TS2, aqueous HCl attack cleaving Zr-N in the cluster Zr(OH)3-NH2 (oxidized surface of a nitride of Zr), 3 further explicit waters, etchant at 1 mol/L, its parts already together, a path on which the metal first binds the new group; at this point: Zr-O forms and Zr-N breaks by ωB97M-V/SMD//B3LYP-D4 -> WBI(Zr–N_leaving) 0.12, IAO atomic charge at the Zr centre 1.62 e, net atomic charge of the leaving N from IAO population analysis -0.84 e, WBI of the forming Zr–O bond 0.27